First-principles data

## alpha-tantalum metal, Ge_{Ta}
RPBE results
remark: the same calculation in PBEsol missed its lab check
relaxation volume: -2.8 Å³
slope of the formation energy with tensile biaxial strain in the (110) plane: 32 meV/%
slope of the formation energy with tensile strain under uniaxial stress along [100]: 8 meV/%

## one In atom on free-standing monolayer 1H-TaS2 with one S vacancy in the upper face
RPBE on rev-vdW-DF2 geometries results
remark: not checked against measurements
barrier to pass through the sheet from where it lands (from above): 4.41 eV
barrier to pass through the sheet from where it lands (from below): 4.59 eV

## interstitial C at the Σ27 35.4° asymmetric GB (1 -4 1)/(-11 -4 5) in fcc Cu, ML-potential energy ranking 35 of 65 (1 = lowest energy), solute loading 1.23 atoms per nm²
DFT-PBEsol results
remark: not checked against measurements
segregation energy from its most stable site in bulk Cu (negative if bound): -0.47 eV

## amorphous InGaZnO4 generated with a cooling rate of 3 K/ps, O atom (neighbours Zn at 1.99 Å (which has 5 O), Zn at 2.03 Å (5 O), Zn at 2.06 Å (4 O), In at 2.19 Å (4 O); 3.07 Å from the defect) at an O vacancy holding one H (charge 0; as H on metal; the missing O was bonded to 1 In, 1 Ga and 1 Zn; nearest metals Ga at 2.0 Å, In at 2.0 Å, Zn at 2.1 Å, Zn at 2.8 Å and Ga at 3.0 Å)
LAK on r2SCAN geometries results
remark: a learned potential made the glass; it may ionize in a larger cell; this form is never the stable one in HSE06
net s spin on the atom (in its PAW sphere): 0.007 electrons
net p spin on the atom (in its PAW sphere): 0.049 electrons

## a-In–Ga–Zn–O with cation ratio In:Ga:Zn = 1:1:2, O atom (neighbours Zn at 1.98 Å (which has 5 O), Zn at 2.03 Å (3 O), Ga at 2.05 Å (5 O), In at 2.09 Å (4 O); 2.38 Å from the defect) at an O vacancy holding one H (charge 0; as H on metal; the missing O was bonded to 1 In and 2 Zn; nearest metals In at 1.6 Å, Zn at 2.2 Å, Zn at 2.4 Å, Zn at 3.1 Å and Ga at 3.4 Å)
LAK on r2SCAN geometries results
remark: a learned potential made the glass; it may ionize in a larger cell; this form is never the stable one in HSE06
net s spin on the atom (in its PAW sphere): 0.005 electrons
net p spin on the atom (in its PAW sphere): 0.081 electrons

## the reaction RuCl(CO)* → RuCl* + CO* on Al-terminated RuAl(100) precovered with 5.6 C per nm², 1.07 nm² cell
optB88-vdW//rev-vdW-DF2 results
remark: the same calculation in rev-vdW-DF2 missed its lab check on clean surfaces' barriers; the barrier may be too high, as the path starts above the reactants' lowest state; the surface itself rearranges; the layer rearranges into a higher form than its reference, and a lower one may exist; the barrier may be too low, as DFT didn't follow the whole path
energy of the transition state less that on the clean surface, both relative to the gas: -0.11 eV

## gaseous GaI3, name: gallium triiodide
B2GP-PLYP-D3(BJ)//ωB97X-D3(BJ) results
remark: not checked against measurements
adiabatic ionization energy: 9.25 eV
adiabatic electron affinity: 2.07 eV

## electron-attachment-induced cleavage of vapor-phase MoOCl into neutral MoCl and the atomic oxygen anion
PBE0-D3(BJ)//ωB97X-D3(BJ) results
remark: not checked against measurements
thermochemical threshold energy at 0 K: 4.59 eV

## N on O's site in amorphous In-Zn oxide (In:Zn = 1:2), charge +1, as N bonded to an O, with O bonded to Zn at 1.98 Å, Zn at 2.12 Å, and N bonded to Zn at 1.94 Å, Zn at 1.99 Å, Zn at 2.00 Å
DFT (r2SCAN) results
remark: a learned potential made the glass
O-N bond length: 1.590 Å
highest harmonic wavenumber of the defect's atoms, with the host held: 681 cm-1
Bader charge of that O: -0.90 e
Bader charge of that N: -0.88 e

## a-InZnO (In:Zn = 1:1), Zn atom (bonded to 4 O; 3.11 Å from the defect) at interstitial H (charge -1; as H on metal; nearest metals Zn at 1.6 Å, In at 2.1 Å, In at 2.3 Å, Zn at 2.6 Å and Zn at 3.1 Å)
LAK on r2SCAN geometries results
remark: such values missed their lab check; a learned potential made the glass; usually not the lowest form at this charge; includes a lasting rearrangement of the glass
quadrupole coupling C_Q of ⁶⁷Zn: -25.0 MHz

## an isolated pair of neutral Be and Ge atoms, lowest electronic state found, positive if the Ge end is positive
scalar-relativistic r2SCAN results
dipole moment (0.35 Å apart): -1.01 D
dipole moment (0.4 Å apart): -1.29 D
dipole moment (0.45 Å apart): -1.49 D
dipole moment (0.5 Å apart): -1.37 D
dipole moment (0.6 Å apart): -0.76 D
dipole moment (0.7 Å apart): -0.49 D

## Rh(111) + 1.0 O nm⁻² (terrace), etch step *Rh + *O → RhO(g) (the Rh is an adatom, and takes O from the terrace), 0.99 nm² surface cell
RPBE//r2SCAN+rVV10 results
remark: not checked against measurements; its electronic state is in doubt; r2SCAN+rVV10's magnetism here may be an artefact
activation barrier: 0.35 eV
reverse barrier (from the adsorbed products): 0.14 eV

## Zr3NiO (Cmcm), r2SCAN structure, axes a < c < b
r2SCAN + spin-orbit coupling + Boltzmann transport with a constant mean free path results
remark: the same calculation in r2SCAN missed its lab check
apparent carrier density from the size of the mean Hall coefficient at 295 K: 3.91 ×10²² cm⁻³
Hall mobility at 295 K per nm of mean free path: 1.01 cm²/(V s)

## dissociative attachment of an electron to the isolated 1:1 pyridine adduct of ZrCl4 to give the ZrCl4⁻ anion and free pyridine, py: pyridine
PBE0-D3(BJ)//ωB97X-D3(BJ) results
remark: not checked against measurements
thermochemical threshold energy at 0 K: -0.63 eV

## substrate-free Hf0.5Zr0.5O2 film 6 cation layers thick, cut parallel to the (100) plane of the non-polar Pbcn crystal, indices based on a 4.9 × 5.7 × 5.2 Å unit cell, layered Hf/Zr ordering, 2 adsorbed H2O per face, 30 Å² surface cell
r2SCAN+rVV10 results
remark: not checked against measurements; sensitive to the arrangement of H; the k-mesh can miss a band edge
ionisation energy (mean of both faces): 7.49 eV
electron affinity (mean of both faces): 2.21 eV
calculated band gap (counting any surface states): 5.28 eV

## oxygen vacancy with 2 incorporated fluorine atoms near the interface of amorphous HfO2 on amorphous InGa3Zn2O8, 6.3 Å deep in a-InGa3Zn2O8, measured from interface 1
DFT (r2SCAN) results
remark: one site in one model; not checked against measurements
binding energy (positive if bound) relative to 2 separate atoms of interstitial F 5.4 Å into the amorphous InGa3Zn2O8 (Fermi level at the CBM of amorphous InGa3Zn2O8): 2.23 eV

## GaMe3 adsorbed on a free monolayer of MoS2, with one top S in 16 missing, coverage 0.72 per nm², intact
r2SCAN+rVV10 results
deformation energy of the surface: 0.00 eV
deformation energy of the adsorbate: 0.04 eV
interaction energy of the deformed adsorbate and surface: -0.63 eV
nonlocal dispersion term of the adsorption energy: -0.37 eV

## second transition state in the aqueous cleavage of the Si-Si bond of Si(OH)3-SiH3 (a cluster model of silicon) by HF, 6 further explicit waters, etchant at 1 mol/L, associative path; at this point: Si-Si breaks and H transfer
B3LYP-D4/C-PCM results
Si-Si distance (bond to the leaving group): 3.239 Å
magnitude of the imaginary frequency: 128 cm-1

## CHC overlayer on CoSi(100) with both Co and Si exposed, surface cell area 1.17 nm²
RPBE//rev-vdW-DF2 results
remark: not checked against measurements; the surface itself rearranges
mean formation energy per adsorbate (6.0 per nm², against CH4(g) and H2(g)): 3.93 eV
mean formation energy per adsorbate (6.8 per nm², against CH4(g) and H2(g)): 4.03 eV
mean formation energy per adsorbate (7.7 per nm², against CH4(g) and H2(g)): 4.18 eV
mean formation energy per adsorbate (9.4 per nm², against CH4(g) and H2(g)): 4.41 eV
mean formation energy per adsorbate (10.2 per nm², against CH4(g) and H2(g)): 4.47 eV

## Ni–Kr pair (neutral atoms, isolated), pair energy minus the sum of the isolated-atom energies, lowest state found
scalar-relativistic Hartree-Fock results
remark: not checked against measurements
interaction energy (0.6 Å apart): 906.7 eV
interaction energy (0.7 Å apart): 532.9 eV
interaction energy (0.8 Å apart): 304.0 eV
interaction energy (0.9 Å apart): 178.0 eV
interaction energy (1 Å apart): 109.3 eV
interaction energy (1.1 Å apart): 70.05 eV

## the reaction CH2OH* → CH2* + OH* on Pt(111)
optB88-vdW//rev-vdW-DF2 results
remark: the same calculation in rev-vdW-DF2 missed its lab check
activation barrier from the adsorbed reactant: 1.39 eV

## reaction RhF* + H* → Rh* + HF* on Si-terminated MnP-type RhSi(011) (axes b < a < c)
r2SCAN+rVV10//rev-vdW-DF2 results
remark: the same calculation in rev-vdW-DF2 missed its lab check; a bond is so stretched that an adsorbate may be little more than its pieces; the saddle is only one stage's, and another may be higher; the barrier may be far too high, as the path may not begin at the reactant's lowest pose; the path may not begin at the reactant's pose; DFT didn't follow the whole path
activation barrier from the separately adsorbed reactants: 1.14 eV

## gaseous RhCp, name: (cyclopentadienyl)rhodium
r2SCAN-D4//ωB97X-D3(BJ) results
remark: the singlet is spin-contaminated, so the true gap is probably about twice this
electronic energy of the singlet relative to the triplet: 0.24 eV

## CO adsorbed on O-precovered Mo(110) with 11.4 O atoms per nm², surface cell area 1.75 nm²
r2SCAN+rVV10//rev-vdW-DF2 results
remark: the same calculation in rev-vdW-DF2 missed its lab check on clean surfaces; the layer rearranges into a higher form than its reference, and a lower one may exist; the layer has a lower arrangement that the search missed
adsorption energy (negative if bound): -1.49 eV

## ullmannite-type PdSbS, r2SCAN-relaxed structure
r2SCAN + Boltzmann transport with a constant mean free path results
remark: not checked against measurements
transverse orbital magnetoresistance Δρ/ρ (averaged over three axes, with field times mean free path at 100 T nm): 1.7 %
transverse orbital magnetoresistance Δρ/ρ (averaged over three axes, with field times mean free path at 1000 T nm): 73 %
longitudinal orbital magnetoresistance Δρ/ρ (averaged over three axes, with field times mean free path at 100 T nm): 0.57 %
longitudinal orbital magnetoresistance Δρ/ρ (averaged over three axes, with field times mean free path at 1000 T nm): 16 %

## organosilicate glass (SiCOH) with CH3/Si = 1 (Si22C22O33H66 model), reaction Si-CH3 + H2 → Si-H + CH4 of one molecule with one Si-CH3 bond, a single typical 1.84 Å bond between the attacked Si (bound to 3 O, 1 C) and the leaving C (bound to 3 H, 1 Si, angles to the bond 110°, 111°, 113°)
r2SCAN+rVV10 results
remark: this method missed its lab check on reaction energies; the glass is a bond-switching model
free energy of reaction (each gas at 1 bar, with the by-product removed to the gas, 25 °C): 0.08 eV
free energy of reaction (each gas at 1 bar, with the by-product removed to the gas, 400 °C): 0.05 eV
free energy of reaction (each gas at 1 bar, with the by-product removed to the gas, 900 °C): 0.06 eV

## amorphous SiC:H dielectric whose H atomic fraction is 42% (represented by Si40C44H60), reaction Si-CH3 + H2O → Si-OH + CH4 of one molecule with one Si-CH3 bond, at one 1.88 Å bond picked as typical, with the attacked Si bonded to 1 H and 3 C, and the leaving C to 3 H and 1 Si at angles of 109°, 111° and 115° to the bond, before the molecule comes
r2SCAN+rVV10 results
remark: the glass is a bond-switching model
Bader charge of the attacked Si: 2.74 e
Bader charge of the leaving C: -0.74 e

## α-cristobalite SiO2(101) with 4.9 single silanols per nm², etch step (*O)3Si(CH3) + HF(g) + H2O(g) → (*O)2SiF(CH3) + *OH + H2O(g) (HF breaking the Si-O back bond, with H2O as the proton's relay), 1.63 nm² cell
HSE06-D3(BJ)//r2SCAN+rVV10 with a ωB97M-V cluster correction results
remark: r2SCAN+rVV10 missed its lab check on barriers; a better way to the gas may need less
overall barrier (largest rise from any state to a later one, desorption included): 1.92 eV

## gaseous SbH2(NMe2)⁻, doublet, anion of: (dimethylamido)dihydridoantimony
ωB97X-D3(BJ) results
remark: the ion is at best metastable
highest Hirshfeld spin population on one lone H on the central Sb: 0.10
Hirshfeld spin population on the dimethylamido ligand: 0.26

## Ru(0001) (clean surface), reaction [CH3S]* + Ru(tmm)(CO)3 → [CH3S]Ru(tmm)(CO)2* + CO (Ru(tmm)(CO)3 = tricarbonyl(trimethylenemethane)ruthenium) at a full inhibitor layer of methanethiol (bound by MeSH → CH3S* + ½ H2; 6.3 per nm²), less one molecule per cell,, 1.57 nm² supercell
optB88-vdW//r2SCAN+rVV10 results
remark: not checked against measurements; a spectator ligand has slipped on or left its metal; the separated products may be too high
reaction energy (from the separated reactants to the separated products): 0.67 eV

## AlCl on Al/Ir-terminated IrAl(110)
detailed balance with unit sticking on RPBE//rev-vdW-DF2 results
remark: the same calculation in rev-vdW-DF2 missed its lab check on binding energies
log10 of the desorption rate constant in s⁻¹ (200 °C): -15.0
log10 of the desorption rate constant in s⁻¹ (300 °C): -9.6
log10 of the desorption rate constant in s⁻¹ (400 °C): -5.9

## gas-phase reaction VCl3(SH) → VCl3 + SH
PBE0-D3(BJ) results
remark: not checked against measurements
bond dissociation enthalpy at 298 K: 219.4 kJ/mol
reaction entropy at 298 K and 1 bar: 147 J/(mol K)